compound; space group; system; functional; surface energy σ [J/m2]
NdFe4B4; P4_2/n, tetragonal; (110) slab; r2SCAN; 2.15